Computed values

Formula	Space group	System	Functional	Remark	Substitution energy [eV]
Mg$_{2}$SnGeN$_{4}$	Pmn2$_{1}$	point defect $\mathrm{In_{Sn}}$, 1 in 4	PET-OMat-S (machine-learned potential)	-	1.09
TiFePt$_{2}$	P4/mmm	point defect $\mathrm{Ni_{Fe}}$, 1 in 8	MACE-MPA-0 (machine-learned potential)	-	-0.35
HgSe	P4$_{2}$/mnm	point defect $\mathrm{In_{Hg}}$, 1 in 16	HSE	doubtful: it includes the strain energy of another functional's geometry	-0.43
MnP-type PdSi	Pnma	Mn substituting for Pd, 1 in 16	MACE-MPA-0 (machine-learned potential)	-	0.65
orthorhombic YAlO$_{3}$	-	point defect $\mathrm{Ge_{O}}$ (5-fold site), 1 in 24	MACE-MPA-0 (machine-learned potential)	-	12.03
Mo$_{2}$V$_{2}$S$_{3}$Se$_{5}$	P3m1	point defect $\mathrm{Fe_{V}}$ (next to 6 Se), 1 in 6	rev-vdW-DF2	-	0.65
AlB$_{2}$	P6/mmm	point defect $\mathrm{Rh_{Al}}$, 1 in 18	HSE	doubtful	0.17
Sc$_{3}$In$_{2}$GaN$_{6}$	Pm	point defect $\mathrm{Zr_{Sc}}$ (site 3 of 3), 1 in 12	GGA-PBEsol	doubtful: it relaxed to a cell whose proportions differ from the given one's by over 8%	0.53
TaMo$_{3}$Se$_{8}$	Imm2	point defect $\mathrm{Nb_{Mo}}$ (site 2 of 2), 1 in 6	r²SCAN+D3(BJ)	-	-0.66
AgCu$_{4}$Zn$_{8}$	C2/m	point defect $\mathrm{Au_{Zn}}$ (12-fold site), 1 in 16	BEEF-vdW	doubtful: it includes the strain energy of another functional's geometry	-0.10
MgNi2Si2	I4/mmm	Ge substituting for Si, 1 in 10	r²SCAN	-	0.43
B$_{5}$P$_{3}$AsSb	R3m	point defect $\mathrm{S_{P}}$ (site 3 of 3), 1 in 12	r²SCAN+D3(BJ)-ATM+SOC	-	1.65